DFT results

Task: estimate the r²SCAN result for KBa3Sn2TaO10 [P4/mmm].
Answer: area-weighted mean surface energy from the Wulff construction 0.62 J/m2, fractional area of the dominant set of symmetry-equivalent faces on the Wulff polyhedron 62 %, flatness of the equilibrium crystal shape 3.21 and crystal elongation from the Wulff construction 1